Relaxed structures from a DFT study of Zn on Al's site at the Al core of the 90° Shockley partial in AlAs (F-43m)

They can include metastable forms and reference structures, such as a clean host or a free molecule. Learned potentials proposed many of the starting structures, and made any amorphous part.

The defect in the dipole's cell (Al287As288Zn, charge -1), relaxed in r2SCAN:
576
Lattice="19.6482 -19.728 0.0167 22.0094 19.728 -0.0284 0 0 16.0645" pbc="T T T"
Al 22.735 -16.026 0.011
As 15.681 -13.556 0.011
Al 18.009 -12.731 0.01
As 10.992 -10.257 0.024
As 17.979 -10.269 0.008
Al 20.302 -9.449 0.005
As 20.343 -6.987 0.006
As 27.23 -7.002 0.002
Al 22.66 -6.16 0.003
Al 29.538 -6.22 0.023
Al 8.604 -6.085 0.021
As 36.276 -3.799 -0.007
As 8.52 -3.654 0.024
As 22.797 -3.696 0
As 29.605 -3.75 0.018
Al 3.817 -2.865 0.01
Al 18.205 -2.874 0.001
Al 1.103 0.415 0.013
Al 7.946 0.411 0.029
As 35.473 2.834 0.01
As 21.196 2.874 -0.005
Al 16.68 3.748 -0.002
Al 23.523 3.714 -0.006
Al 37.801 3.711 -0.014
As 30.654 6.123 0.04
As 16.754 6.193 0.007
As 23.635 6.172 0
Al 19.048 6.998 0.001
Al 25.964 6.991 0.006
Al 32.991 6.986 0.005
As 12.154 9.418 -0.011
As 19.067 9.451 0.007
As 25.998 9.451 0.002
Al 14.456 10.211 0.028
Al 21.366 10.282 -0.003
Al 28.325 10.285 0.013
As 21.323 12.742 -0.007
As 28.299 12.742 -0.004
Al 16.719 13.479 -0.002
Al 23.632 13.569 -0.01
As 23.509 16.027 -0.023
Al 18.883 16.828 -0.022
As 3.434 -0.417 0.07
Al 30.636 3.642 0.1
As 14.429 12.66 0.074
Al 31.921 -3.021 0.231
Al 13.96 0.594 0.248
As 32.475 -0.611 0.744
Al 11.617 0.585 1.328
As 34.778 -0.617 1.752
As 12.284 -3.585 1.859
As 28.852 -0.473 1.943
Al 24.373 0.43 1.935
As 10.969 2.927 1.919
As 16.976 -16.843 2.013
Al 19.293 -16.015 2.017
As 19.174 -13.558 2.015
As 26.063 -13.523 1.991
Al 14.481 -12.755 2.02
Al 21.488 -12.737 2.013
As 14.477 -10.277 2.014
As 21.453 -10.277 2.011
As 28.336 -10.278 1.997
Al 30.652 -9.53 2.009
Al 9.833 -9.377 2.034
Al 16.814 -9.444 2.018
Al 23.759 -9.449 2.011
As 30.643 -7.093 2.016
As 16.859 -6.977 2.021
As 23.791 -6.991 2.009
As 9.852 -6.892 2.018
Al 19.194 -6.159 2.015
Al 26.099 -6.186 2.006
Al 12.211 -6.034 1.964
As 5.023 -3.666 2.032
As 19.336 -3.696 2.018
As 26.199 -3.722 2.001
Al 35.149 -3.049 2.018
Al 21.671 -2.861 2.004
Al 28.504 -2.933 2.017
Al 7.364 -2.802 2.034
Al 14.685 -2.843 1.999
As 22.026 -0.409 1.986
Al 17.534 0.399 2.031
Al 39.32 0.432 1.969
As 4.225 2.867 1.998
As 17.767 2.863 2.006
As 24.697 2.879 1.992
Al 34.199 3.594 2.021
Al 20.065 3.701 2.008
Al 27.061 3.687 2.003
Al 6.489 3.756 1.961
Al 13.232 3.784 1.967
As 34.15 6.088 2.003
As 13.296 6.224 2.003
As 20.178 6.161 2.009
As 27.144 6.154 2.01
Al 8.714 7.006 1.955
Al 15.602 6.981 2.014
Al 22.485 6.999 2.009
As 15.612 9.427 2.032
As 22.521 9.461 2.008
As 29.519 9.455 2.021
Al 17.906 10.249 2.015
Al 24.839 10.292 2.008
As 17.866 12.704 2.017
As 24.81 12.755 2.002
Al 20.156 13.546 2.003
Al 27.134 13.6 2.002
As 20.035 16.005 1.988
Al 22.325 16.848 1.984
As 21.985 19.303 1.985
Al 32.933 -6.312 2.124
As 15.266 -0.438 2.061
Al 4.651 0.418 2.052
Al 29.489 6.973 2.051
As 7.021 -0.346 2.168
As 31.766 2.786 2.155
As 32.891 -3.873 2.266
Al 31.081 0.416 2.477
As 11.789 -0.391 3.661
Al 11.235 -2.778 3.906
As 38.113 -0.425 3.919
Al 27.704 0.419 3.899
Al 35.738 0.419 3.888
Al 9.867 3.778 3.942
As 20.442 -16.853 4.023
Al 22.747 -16.027 4.025
As 15.679 -13.565 4.023
As 22.63 -13.569 4.021
Al 18.007 -12.739 4.022
Al 24.929 -12.744 4.014
As 10.994 -10.269 4.034
As 17.982 -10.278 4.02
As 24.885 -10.29 4.016
Al 20.304 -9.455 4.019
Al 27.188 -9.498 4.008
Al 13.323 -9.399 4.019
As 27.186 -7.056 4.015
As 20.347 -6.994 4.017
As 13.347 -6.92 4
Al 29.501 -6.343 4.024
Al 22.66 -6.162 4.014
Al 15.702 -6.122 4.031
Al 8.694 -5.995 4.026
As 29.493 -3.921 4.008
As 36.282 -3.775 4.049
As 15.821 -3.659 4.043
As 22.791 -3.702 4.01
As 8.722 -3.485 4.03
Al 3.791 -2.874 4.025
Al 18.192 -2.856 4.027
Al 25.106 -2.878 4.005
As 3.441 -0.421 4.015
As 25.405 -0.421 3.976
Al 1.125 0.421 3.998
Al 14.082 0.381 4.028
Al 20.918 0.42 4.027
As 28.215 2.843 4.033
As 14.324 2.858 3.963
As 21.211 2.875 4.012
As 35.451 2.861 4.009
As 7.564 3.011 3.994
Al 16.619 3.68 4.005
Al 23.537 3.712 4.004
Al 37.796 3.703 3.987
As 16.721 6.142 4.02
As 9.856 6.227 3.959
As 23.651 6.176 4.011
Al 12.154 7.007 4.006
Al 19.022 6.968 4.016
Al 25.979 7.007 4.014
Al 32.992 6.971 4.019
As 12.149 9.447 4.017
As 19.053 9.427 4.019
As 26.025 9.478 4.012
Al 14.462 10.201 4.047
Al 21.354 10.268 4.015
Al 28.358 10.33 4.02
As 21.314 12.728 4.01
As 28.365 12.814 4.006
Al 16.72 13.494 4.033
Al 23.622 13.559 4.006
As 23.492 16.016 3.996
Al 18.879 16.849 3.986
As 18.58 -0.412 4.078
As 30.65 6.115 4.083
As 14.447 12.639 4.091
Al 30.622 3.634 4.15
Al 31.703 -3.045 4.269
Al 8.042 0.605 4.259
As 31.191 -0.625 4.802
Al 10.366 0.592 5.372
As 28.878 -0.618 5.78
As 34.805 -0.482 5.928
Al 39.301 0.42 5.937
As 10.976 2.931 5.932
As 16.957 -16.854 6.024
Al 19.281 -16.026 6.03
As 19.166 -13.567 6.032
As 26.062 -13.527 6.036
Al 14.517 -12.721 6.033
Al 21.481 -12.747 6.03
As 14.497 -10.255 6.023
As 21.445 -10.286 6.029
As 28.337 -10.279 6.017
Al 23.751 -9.459 6.021
Al 30.647 -9.51 6.043
Al 9.835 -9.392 6.042
Al 16.83 -9.44 6.029
As 16.876 -6.98 6.024
As 23.776 -7.004 6.024
As 9.845 -6.903 6.038
Al 19.208 -6.161 6.026
Al 26.085 -6.215 6.024
Al 12.198 -6.056 6.022
As 26.161 -3.762 6.022
As 5.011 -3.698 6.024
As 19.351 -3.703 6.023
As 12.254 -3.57 6.027
Al 28.468 -3.039 6.005
Al 21.683 -2.866 6.022
Al 35.124 -2.947 6.038
Al 7.334 -2.811 6.02
As 22.042 -0.417 6.027
Al 24.356 0.442 6.004
As 4.217 2.873 6.024
As 17.744 2.862 6.019
As 24.682 2.89 6.02
Al 6.493 3.749 6.027
Al 13.263 3.716 5.978
Al 20.057 3.691 6.015
Al 27.033 3.71 6.019
As 13.289 6.173 6.001
As 20.172 6.155 6.022
As 27.135 6.172 6.029
As 34.197 6.165 6.026
Al 8.716 7.001 5.978
Al 15.59 6.963 6.03
Al 22.483 6.99 6.018
As 22.519 9.452 6.021
As 29.513 9.47 6.036
Al 17.906 10.233 6.028
Al 24.837 10.28 6.02
As 17.875 12.685 6.029
As 24.802 12.741 6.013
Al 20.158 13.551 6.016
Al 27.126 13.576 6.009
As 20.035 16.015 5.999
Al 22.326 16.856 6.001
As 22.001 19.315 5.973
As 30.641 -7.068 6.053
Al 32.941 -6.304 6.111
Al 14.667 -2.799 6.062
As 6.75 -0.412 6.1
Al 4.479 0.409 6.061
Al 17.372 0.412 6.07
Al 34.275 3.702 6.052
Al 29.477 6.994 6.066
As 15.608 9.414 6.052
As 32.907 -3.862 6.197
As 14.989 -0.35 6.181
As 31.943 2.837 6.174
Al 32.594 0.457 6.489
As 10.224 -0.405 7.679
Al 10.845 -2.786 7.938
Al 27.943 0.424 7.916
Al 35.96 0.4 7.888
Al 9.884 3.759 7.948
As 20.433 -16.855 8.04
Al 22.735 -16.027 8.043
As 15.682 -13.56 8.043
As 22.632 -13.563 8.038
Al 18.01 -12.734 8.043
Al 24.923 -12.703 8.03
As 17.982 -10.272 8.04
As 24.897 -10.251 8.031
Al 20.304 -9.451 8.038
Al 27.208 -9.459 8.024
Al 13.33 -9.422 8.034
As 13.372 -6.952 8.011
As 20.346 -6.989 8.038
As 27.229 -7.002 8.034
Al 22.663 -6.16 8.035
Al 15.722 -6.147 8.033
As 36.274 -3.799 8.026
As 15.859 -3.691 8.029
As 22.801 -3.696 8.032
Al 3.821 -2.864 8.043
Al 18.215 -2.871 8.033
Al 25.12 -2.864 8.024
As 18.583 -0.427 8.025
As 25.563 -0.416 7.953
As 38.261 -0.435 7.975
Al 1.102 0.415 8.045
Al 20.899 0.422 8.014
As 35.472 2.833 8.042
As 7.626 2.875 8.01
As 21.198 2.875 8.027
As 28.245 2.864 8.005
As 14.401 3.009 8.015
Al 23.524 3.716 8.026
Al 37.801 3.708 8.018
Al 16.684 3.75 8.03
As 9.852 6.206 7.981
As 16.754 6.195 8.039
As 23.637 6.174 8.032
Al 12.159 6.974 8.01
Al 19.048 6.999 8.033
Al 25.966 6.994 8.038
Al 32.992 6.982 8.037
As 12.153 9.417 8.022
As 19.067 9.452 8.039
As 26.002 9.456 8.034
Al 21.367 10.283 8.03
Al 28.331 10.288 8.045
As 21.324 12.743 8.025
As 28.303 12.751 8.028
Al 16.718 13.479 8.03
Al 23.634 13.569 8.022
As 23.513 16.028 8.009
Al 18.881 16.828 8.01
As 10.992 -10.26 8.056
Al 29.538 -6.22 8.055
Al 8.619 -6.118 8.051
As 8.52 -3.664 8.052
As 29.605 -3.75 8.051
As 3.436 -0.417 8.103
Al 7.931 0.396 8.069
Al 30.636 3.642 8.132
As 30.654 6.122 8.072
Al 14.455 10.21 8.061
As 14.428 12.659 8.107
Al 31.92 -3.021 8.263
Al 13.973 0.607 8.283
As 32.475 -0.612 8.776
Al 11.649 0.596 9.402
As 34.777 -0.617 9.784
As 12.263 -3.571 9.891
As 16.976 -16.844 10.046
Al 19.293 -16.016 10.049
As 19.175 -13.559 10.048
As 26.064 -13.526 10.02
Al 21.488 -12.738 10.046
As 14.48 -10.281 10.045
As 21.453 -10.278 10.043
As 28.336 -10.278 10.028
Al 30.651 -9.53 10.042
Al 16.817 -9.447 10.049
Al 23.759 -9.449 10.043
As 30.642 -7.093 10.048
As 23.791 -6.991 10.041
Al 19.198 -6.161 10.046
Al 26.099 -6.186 10.039
Al 12.201 -6.053 9.99
As 19.342 -3.698 10.048
As 26.2 -3.722 10.034
Al 21.676 -2.86 10.035
Al 28.504 -2.933 10.05
Al 14.706 -2.821 10.021
As 28.852 -0.473 9.976
As 22.027 -0.409 10.018
Al 24.374 0.43 9.967
Al 39.319 0.432 10.001
As 4.226 2.867 10.03
As 10.967 2.929 9.95
As 17.768 2.867 10.039
As 24.697 2.88 10.024
Al 20.068 3.703 10.04
Al 27.061 3.687 10.035
Al 6.491 3.752 9.995
Al 13.233 3.786 10.004
As 34.15 6.088 10.037
As 13.294 6.226 10.037
As 20.179 6.163 10.042
As 27.144 6.155 10.042
Al 8.713 7.008 9.987
Al 15.602 6.981 10.047
Al 22.487 7.001 10.041
As 22.523 9.463 10.04
Al 17.906 10.249 10.048
Al 24.841 10.294 10.041
As 17.866 12.704 10.049
As 24.812 12.757 10.034
Al 20.156 13.546 10.035
Al 27.138 13.599 10.041
As 20.035 16.005 10.019
Al 22.324 16.848 10.015
As 21.985 19.303 10.016
Al 14.482 -12.759 10.052
Al 9.834 -9.387 10.07
As 16.863 -6.98 10.052
As 9.846 -6.898 10.06
As 5.035 -3.666 10.061
Al 35.149 -3.05 10.051
Al 7.37 -2.793 10.105
As 15.27 -0.423 10.098
Al 4.648 0.419 10.087
Al 17.543 0.403 10.066
Al 34.198 3.593 10.054
Al 29.489 6.972 10.084
As 15.611 9.427 10.064
As 29.518 9.455 10.056
Al 32.933 -6.312 10.156
As 7.025 -0.342 10.212
As 31.766 2.786 10.187
As 32.89 -3.874 10.299
Al 31.081 0.415 10.51
As 11.783 -0.385 11.719
Al 27.704 0.419 11.931
Al 35.738 0.419 11.92
Al 24.929 -12.744 12.045
As 24.885 -10.29 12.047
Al 27.188 -9.498 12.04
Al 13.322 -9.397 12.045
As 27.186 -7.056 12.047
As 13.345 -6.917 12.025
Al 22.66 -6.162 12.047
As 29.493 -3.921 12.041
As 22.791 -3.702 12.043
Al 25.106 -2.878 12.038
Al 11.235 -2.773 11.987
As 3.439 -0.421 12.047
As 25.405 -0.421 12.009
As 38.113 -0.425 11.951
Al 1.124 0.421 12.029
As 14.324 2.858 11.997
As 21.211 2.875 12.044
As 35.451 2.861 12.042
As 7.561 3.014 12.028
Al 16.619 3.68 12.04
Al 23.537 3.712 12.036
Al 37.797 3.703 12.019
Al 9.863 3.781 11.978
As 9.855 6.23 11.989
As 23.651 6.177 12.044
Al 12.153 7.008 12.04
Al 19.022 6.968 12.048
Al 25.979 7.007 12.047
As 12.149 9.448 12.049
As 26.025 9.478 12.046
Al 21.354 10.268 12.048
As 21.314 12.728 12.042
As 28.365 12.815 12.044
Al 23.622 13.559 12.039
As 23.494 16.017 12.024
Al 18.879 16.849 12.018
As 20.441 -16.852 12.055
Al 22.746 -16.027 12.059
As 15.679 -13.565 12.056
As 22.63 -13.569 12.053
Al 18.008 -12.739 12.054
As 10.994 -10.268 12.071
As 17.982 -10.278 12.053
Al 20.304 -9.455 12.051
As 20.347 -6.994 12.05
Al 29.501 -6.343 12.056
Al 15.701 -6.121 12.057
Al 8.694 -5.993 12.078
As 36.282 -3.775 12.081
As 15.821 -3.657 12.064
As 8.723 -3.483 12.084
Al 3.794 -2.874 12.059
Al 18.192 -2.856 12.052
As 18.583 -0.412 12.112
Al 14.082 0.381 12.075
Al 20.919 0.42 12.059
As 28.215 2.843 12.065
As 16.721 6.142 12.053
As 30.65 6.115 12.115
Al 32.993 6.972 12.053
As 19.053 9.427 12.051
Al 14.462 10.202 12.08
Al 28.358 10.331 12.057
As 14.447 12.64 12.123
Al 16.72 13.495 12.065
Al 30.622 3.635 12.183
Al 31.703 -3.045 12.302
Al 8.052 0.611 12.309
As 31.19 -0.625 12.835
Al 10.363 0.599 13.452
As 28.878 -0.618 13.812
As 28.338 -10.278 14.05
Al 12.205 -6.027 14.049
Al 28.467 -3.039 14.038
As 34.806 -0.481 13.96
Al 24.356 0.441 14.037
Al 39.302 0.421 13.969
As 10.977 2.947 13.962
Al 13.264 3.721 14.014
Al 20.056 3.69 14.048
As 13.291 6.177 14.034
Al 8.716 7.002 14.011
As 24.8 12.74 14.045
Al 20.158 13.551 14.048
Al 27.123 13.578 14.048
As 20.036 16.015 14.03
Al 22.327 16.856 14.032
As 22.002 19.315 14.005
As 16.957 -16.853 14.057
Al 19.281 -16.026 14.063
As 19.166 -13.566 14.065
As 26.061 -13.521 14.067
Al 14.516 -12.716 14.064
Al 21.482 -12.746 14.063
As 14.494 -10.25 14.052
As 21.444 -10.285 14.062
Al 23.751 -9.46 14.054
Al 30.647 -9.509 14.076
Al 9.834 -9.379 14.078
Al 16.828 -9.436 14.059
As 30.641 -7.068 14.085
As 16.871 -6.976 14.054
As 23.775 -7.004 14.057
As 9.85 -6.894 14.08
Al 32.942 -6.304 14.143
Al 19.203 -6.159 14.057
Al 26.084 -6.216 14.057
As 26.16 -3.762 14.055
As 5.004 -3.696 14.054
As 19.345 -3.702 14.053
As 12.269 -3.571 14.062
Al 21.678 -2.866 14.054
Al 35.125 -2.946 14.07
Al 7.332 -2.815 14.093
Al 14.648 -2.816 14.085
As 6.745 -0.41 14.135
As 22.042 -0.418 14.06
Al 4.48 0.409 14.093
Al 17.369 0.409 14.104
As 4.215 2.874 14.056
As 17.744 2.859 14.052
As 24.682 2.89 14.052
Al 27.032 3.71 14.051
Al 34.275 3.704 14.084
Al 6.488 3.756 14.061
As 20.172 6.154 14.055
As 27.135 6.172 14.061
As 34.198 6.166 14.059
Al 15.592 6.966 14.063
Al 22.482 6.989 14.051
Al 29.477 6.995 14.098
As 15.609 9.416 14.085
As 22.518 9.451 14.053
As 29.515 9.471 14.07
Al 17.907 10.234 14.06
Al 24.836 10.28 14.053
As 17.876 12.686 14.061
As 32.908 -3.861 14.23
As 14.994 -0.362 14.216
As 31.944 2.837 14.207
Al 32.594 0.458 14.521
As 10.193 -0.418 15.705
Al 27.942 0.424 15.948
Al 35.961 0.4 15.921
As 13.368 -6.949 16.042
Zn 10.853 -2.801 15.975
As 25.563 -0.416 15.985
As 38.262 -0.435 16.007
Al 20.896 0.421 16.046
As 7.619 2.888 16.042
As 28.245 2.864 16.038
As 14.401 3 16.046
Al 9.881 3.759 15.983
As 9.853 6.208 16.014
Al 12.159 6.975 16.043
As 20.432 -16.855 16.073
As 22.632 -13.563 16.071
Al 24.923 -12.702 16.063
As 24.897 -10.25 16.064
Al 27.209 -9.459 16.057
Al 13.328 -9.413 16.065
Al 15.714 -6.141 16.065
As 15.853 -3.689 16.061
Al 25.117 -2.864 16.056
As 18.583 -0.43 16.058
